[rev-vdW-DF2] HfSnTe4 (P3m1), I substituting for Te (site 3 of 4), 1 in 16: ΔE_sub = -0.44 eV
[HSE06 hybrid DFT] wurtzite-stannite Ag2HgSnS4, In at the Sn position (In_Sn), site fraction 1/4 (remark: doubtful: it includes the strain energy of another functional's geometry): ΔE_sub = 0.60 eV